DFT results

Q: What does SCAN+rVV10 give for the (001) surface of Lu2TiO5 (space group Cmcm) (5.1 Å film)?
A: The calculated smallest valence-to-conduction band gap at the same k-point is 3.439 eV.

Task: estimate the HISS+SOC result for CsAuSe3(001) surface (space group C2/c) (thickness t = 10.6 Å).
Answer: calculated smallest valence-to-conduction band gap at the same k-point 2.735 eV

Task: estimate the HSE06 result for K3LaF6(010) surface (space group C2/m) (thickness t = 10.0 Å).
Answer: calculated smallest valence-to-conduction band gap at the same k-point 7.077 eV

Q: What does PBEsol give for CdHgSeTe(110) surface (space group Pmc21) (thickness t = 7.7 Å)?
A: The calculated smallest valence-to-conduction band gap at the same k-point is 0.990 eV.